DFT results

Compound; Space group; System; Method; Remark; Result
CoCuGeSi; Pm; -; MACE-MPA-0 (machine-learned potential); -; "shear modulus (Hill average) 49.46 GPa; Young's modulus (Hill average) 131.0 GPa"
CrS2 (chromium disulfide); Fd-3m; -; LDA; -; net magnetic moment 0.67 μB per atom
Li5F3Cl2; R-3m; pressurized to 6 GPa; PBEsol; -; hole mass (harmonic mean over directions) 0.783 m_e
BaSr2Ru3O9; P4/mmm; +1% (100) biaxial strain, out-of-plane dimension fixed; PBEsol; doubtful; net magnetic moment 0.33 μB per atom